r²SCAN run on low-density amorphous structure of InGaZnO4 at 5.53 grams per cubic centimetre, In atom (bonded to 5 O; 3.63 Å from the defect) at interstitial H (charge +1; as a hydroxyl; nearest metals Zn at 2.5 Å, Ga at 2.5 Å, Zn at 2.5 Å, Ga at 2.7 Å and Zn at 3.0 Å) (remark: such values missed their lab check, which had only other elements; a learned potential made the glass) finished: ¹¹⁵In quadrupolar coupling constant C_Q = 524 MHz, η_Q = 0.28
LAK on r2SCAN geometries run on amorphous In-Ga-Zn oxide (In:Ga:Zn = 4:1:1), In atom (bonded to 5 O; 2.56 Å from the defect) at interstitial H (charge +1; as a hydroxyl; nearest metals In at 2.4 Å, In at 2.6 Å, In at 2.7 Å, Zn at 2.7 Å and In at 3.1 Å) (remark: such values missed their lab check, which had only other elements; a learned potential made the glass; the sign means little, as η is near 1) finished: ¹¹⁵In quadrupolar coupling constant C_Q = -67 MHz
LAK on r2SCAN geometries run on non-crystalline In–Ga–Zn oxide with [In]:[Ga]:[Zn] = 2:1:1, In atom (neighbours O at 2.08, 2.15, 2.20, 2.24 and 2.26 Å; H at 1.84 Å; nearest metal Zn at 2.94 Å; 1.84 Å from the defect) at interstitial H (charge -1; as H on metal; nearest metals In at 1.8 Å, Zn at 1.9 Å, Zn at 1.9 Å, Zn at 2.3 Å and Ga at 3.2 Å) (remark: such values missed their lab check, which had only other elements; a learned potential made the glass; usually not the lowest form at this charge) finished: ¹¹⁵In quadrupolar coupling constant C_Q = 215 MHz, η_Q = 0.28